formula, symmetry, case, functional, remark, result, lab value
Si2N2O, Cmc21, "Al on Si's site next to B on Si's site, charge 0, spin 1, about C1 symmetry, nucleus: N with 1 B at 1.58 Å, 1 Si at 1.77 Å and 1 Al at 1.93 Å, with the most spin", r2SCAN on HSE06 geometries, -, e²Qq/h (¹⁴N) 4.32 MHz; integrated spin magnetization in the atom's Voronoi volume 0.784 electrons, -
monoclinic ZrO2, -, "Y_Zr-Vac_O, charge 0, spin 1/2, on the O site with 3 Zr at a mean 2.09 Å, about C1 symmetry, nucleus: O with 4 Zr at 2.09 to 2.27 Å, 4.99 Å from the atom with the most spin", DD-PBE0 on HSE06 geometries, -, Fermi contact hyperfine coupling a_iso of ¹⁷O -6.42 MHz; ¹⁷O anisotropic HFCC A_aniso (A∥ = A_iso + 2A_aniso) -1.38 MHz; electric quadrupole interaction constant eQV_zz/h of O-17 -0.72 MHz; integrated spin magnetization in the atom's Voronoi volume 0.009 electrons, -
alpha-Al2O3, -, "point defect Fe_i, net magnetization 1 μB (q = +3), 0 μB (q = +2)", r2SCAN, the spin is unsure; a lower electronic state was found; such values missed their lab check, "relaxation energy in charge state +3, from the equilibrium geometry of charge state +2 1.07 eV; SHR in charge state +3, from the geometry of charge state +2 13; effective harmonic phonon energy of the q = +3 potential energy curve in the +3/+2 configuration coordinate diagram 75 meV; relaxation energy in charge state +2, from the equilibrium geometry of charge state +3 1.10 eV; SHR in charge state +2, from the geometry of charge state +3 13; effective harmonic phonon energy of the q = +2 potential energy curve in the +3/+2 configuration coordinate diagram 77 meV", -
the intermediate in the aqueous cleavage of the Ga-N bond of GaCl2(H2O)-NH2 (a cluster model of GaN) by H3PO4, -, "3 further explicit waters, etchant at 1 mol/L, a path on which the metal first binds the new group; at this point: with the bond whole and a new group other than water on the metal", ωB97M-V/SMD//B3LYP-D4, -, Ga(central)–N(leaving) Wiberg index 0.43, -
amorphous oxide of Ga and Zn in the atomic ratio 1:1, -, "Zn atom (bonded to 3 O; to 4 O without the defect; 2.44 Å from the defect) at an O vacancy (charge +2; the missing O was bonded to 4 Zn; nearest metals Zn at 1.8 Å, Zn at 2.1 Å, Zn at 2.4 Å, Zn at 2.5 Å and Ga at 3.0 Å)", LAK on r2SCAN geometries, such values missed their lab check; a learned potential made the glass, ⁶⁷Zn C_Q 45.5 MHz, -
bare Mo(110) surface, -, "band of the W-F stretch of F bonded to W (one mode per cell) at the reacting site after the step WF5* → WF4* + F* (earlier: WF6 dissociates at its bond to F), slab model with a cell area of 1.1 nm²", r2SCAN+rVV10, "such values missed their lab check in r2SCAN+rVV10; other bonds also changed, which the equation doesn't show; the product may have lower forms", wave number (harmonic) 663 cm-1, -
graphite(0001), -, "one impact of a neutral 80 eV Ar atom, incident along the normal, aimed at a point 0.1 Å from the middle of the widest gap between the top atoms, on a line that passes 1.32 Å from C at the top and 1.36 Å from C at the top, slab at 0 K, at the moment of the greatest force on the projectile", r2SCAN+rVV10 on r2SCAN geometries, "not checked against measurements; one trajectory, not a mean", potential energy change ΔE_pot from the resting slab and far-off projectile 28.25 eV, -
zinc-blende ZnSe, F-43m, "Ti on Zn's site, net spin 1 μB at charge +1 and 2 μB at charge 0", HSE06, -, trap level Et − Ev (+/0) 1.37 eV; trap depth Ec − Et (+/0) 1.05 eV, "ZnSe (F-43m): defect level above the valence band 1.75 eV (for Ti, donor (0/+), substitutional on cation site)"
Si DB backed by three Si atoms near the Si(001)/HfSiO4 interface, -, "0.5 Å into the Si from interface 2, the lower (001) face of Si against HfSiO4, total charge +1, reaction: Si-H → bare Si + H in a nearby bond", HSE06, one path at one site in one model; this method missed its lab check, saddle-point energy vs. neutral passivated site plus a hole at EV of Si 2.26 eV; final-state energy relative to the neutral passivated site and a hole at the Si valence-band maximum 1.73 eV, -
aqueous cleavage of the Si-O bond of Si(OH)2-O in the ring Si(OH)2O(SiH2O)3 (a cluster model of SiO2) by HF with HCl, -, "associative mechanism, 3 additional explicit waters, preformed etchant complex at 1 mol/L", ωB97M-V/C-PCM//B3LYP-D4, this method missed its lab check; the change with temperature is unreliable, log10(k_Eyring/s⁻¹) per bond at 80 °C with 1 mol/L pre-associated etchant 2.6, -
scission of surface-bound CCCHCO into surface-bound CHCC and CO on Ir(100), -, -, rev-vdW-DF2, this method missed its lab check, "intrinsic activation energy of the surface step, from the adsorbed reactant 0.83 eV", -
Si, -, "Al_Si-Te_Si, charge 0, spin 1/2, about C3v symmetry, nucleus: Al with 3 Si at 2.40 Å and 1 Te at 2.69 Å, part of the defect, 4.27 Å from the atom with the most spin", HSE06, the cell is far too small for this state; the isotropic part lacks core polarization, a_iso(²⁷Al) 6.69 MHz; axial part b of the aluminum-27 hyperfine interaction (A∥ = A_iso + 2b) 1.24 MHz, -
amorphous In-Ga-Zn-O (In:Ga:Zn = 1:4:1), -, "O atom (neighbours Ga at 1.91 Å (which has 6 O), Zn at 1.99 Å (5 O), In at 2.10 Å (6 O)), quenched, defect-free, sample ID 4, 1 eV broadening applied, energy calibrant: measured ZnO peak", r2SCAN with half a core hole, such values missed their lab check; a learned potential made the glass, "O K-edge absorption onset at a cross section of 0.25 Mb 531.64 eV; O K-edge XAS intensity-weighted average energy (IWAE, 528–548 eV) 538.92 eV; 1st peak energy in O K-XANES (of 4 peaks) 534.2 eV; O K-edge XAS peak position (peak 2 of 4) 537.5 eV; energy position of peak 3 of 4 in the O K-edge absorption spectrum 540.9 eV; 4th peak energy in O K-XANES (of 4 peaks) 545.8 eV", -
perovskite superlattice with SrTiO3 and SrHfO3 layered parallel to the (001) plane, -, "2 then 2 cation planes, unstressed, s.g. Pmc2₁, a ≤ b in pseudocubic axes", PBEsol, not checked against measurements; omits the quantum motion that keeps real SrTiO3 non-polar, site-averaged Ti polar displacement δa 0.131 Å; b component of the average Ti polar displacement 0.131 Å; average c-axis polar displacement of titanium atoms 0.000 Å, -
aluminum nitride (AlN), -, "C_N-Li_Al, charge 0, spin 1/2, about Cs symmetry, nucleus: N with 4 Al at 1.88 to 1.92 Å, 3.3 Å from the atom with the most spin, mean of 2 alike", DD-PBE0 on HSE06 geometries, "this charge is never the stable one; the sign means little, as η is near 1", e²Qq/h (¹⁴N) -0.51 MHz, -
niobium phosphide (NbP), "I4_1md, No. 109", "freestanding 0.66 nm thick membrane with (112) surface orientation, made, thickness: 6 atomic layers, termination: asymmetric (Nb on top), adsorbate: H (ordered, top side only), coverage: 3.4 atoms/nm²", RPBE on rescaled r2SCAN geometries, -, density of states at the Fermi energy per conductor atom 0.677 states/(eV atom), -
amorphous oxide of In and Zn in the atomic ratio 1:1, -, "O atom (bonded to 1 In and 3 Zn; 3.11 Å from the defect) at an O vacancy holding one H (charge +1; as H on metal; the missing O was bonded to 1 In and 3 Zn; nearest metals Zn at 2.0 Å, In at 2.2 Å, Zn at 2.3 Å, In at 3.0 Å and Zn at 3.1 Å)", LAK on r2SCAN geometries, such values missed their lab check; a learned potential made the glass; includes a lasting rearrangement of the glass, ¹⁷O QCC (C_Q) 2.75 MHz, -
"initially bare amorphous HfO2, then with 2.5 HCl per nm² added", -, "recoil ejection of Hf from the surface, kick along the outward normal to Hf, 5 Hf-O and 2 Hf-Cl bonds to the surface, 1.56 Å below the highest atom, 1.19 nm² cell at 0 K, one trajectory at 19.06 eV recoil", r2SCAN molecular dynamics, "may be off, as the trajectory didn't conserve energy well; a learned potential made the glass", change in potential energy ΔU at t = 11.8 fs 1.43 eV; change in potential energy ΔU at t = 23.8 fs 2.91 eV; change in potential energy ΔU at t = 37.3 fs 4.66 eV; change in potential energy ΔU at t = 52.3 fs 6.46 eV; change in potential energy ΔU at t = 70.3 fs 9.28 eV; change in potential energy ΔU at t = 95.8 fs 11.95 eV, -
SiH3OC(CF3)(CHC(CF3)(O)) adsorbed on Rh(100), -, -, RPBE//rev-vdW-DF2, "the same calculation in rev-vdW-DF2 missed its lab check; some starts fell apart, so it may be short-lived", "binding energy to the surface (negative if bound) -0.40 eV; formation energy with respect to gaseous H2O, CH4, SiH4, HF and H2 10.91 eV", -
"clean GaAs(001)-c(4×4)β, strained by +3.0% in its plane", -, "neutral Zn atom on Ga's site, 1.35 nm² simulation cell", r2SCAN+rVV10, this method missed its lab check; a carrier lies partly on the slab's underside; may include the trapping of the dopant's carrier, "layer-9-to-layer-3 segregation energy, counting atomic layers (negative means favourable) -0.35 eV; layer-9-to-layer-5 segregation energy, counting atomic layers (negative means favourable) -0.10 eV; E_seg from atomic layer 9 to atomic layer 7 (negative if favourable) -0.04 eV", -
I elimination from cyclo[C(CH3)(SiI3)CHCHCHCH]* to cyclo[C(CH3)(SiI2)CHCHCHCH]* + I* on HfSi(210) with Si termination (axes b < c < a), -, -, optB88-vdW//rev-vdW-DF2, "the same calculation in rev-vdW-DF2 missed its lab check; the barrier may be too low, as DFT didn't follow the whole path; it probably has a faster way to split; the top lies below the separated reactants or products", "Ea,app (from the gas-phase reactant) -2.49 eV", -
amorphous In-Ga-Zn-O (In:Ga:Zn = 5:1:3), -, "O atom (bonded to 3 In and 1 Zn; 1.73 Å from the defect) at interstitial H (charge -1; as a hydroxyl; nearest metals In at 2.5 Å, In at 2.5 Å, Zn at 2.5 Å, In at 2.6 Å and In at 2.7 Å)", HSE06 on r2SCAN geometries, "such values missed their lab check; a learned potential made the glass; it may ionize in a larger cell; metals trap two of the electrons, and in HSE06 such forms are almost never as stable as charge +1; includes a lasting rearrangement of the glass", ¹⁷O QCC (C_Q) 3.45 MHz, -
intermediate in the aqueous oxidation of the Si-H bond of Si(SiH3)F2-H (a cluster model of silicon) by H2O2 with HCl, -, "3 further explicit waters, etchant at 1 mol/L, its parts already together, multistep oxidation; at this point: adduct", B3LYP-D4/C-PCM, -, distance between the central Si and the leaving H 1.485 Å; new Si–O bond length 1.881 Å; bond angle between the newly attached and departing groups 81 °, -
B on Si's site with added H near the interface of nitrided SiO2 on the polar faces of 4H-SiC, -, "nitrided SiO2/4H-SiC interface 1 (Si face, (0001)), 3.7 Å into the 4H-SiC", r2SCAN, one site in one model; one charge is only metastable; the same calculation in HSE06 missed its lab check, 0/-1 CTL referenced to the 4H-SiC VBM 2.97 eV, -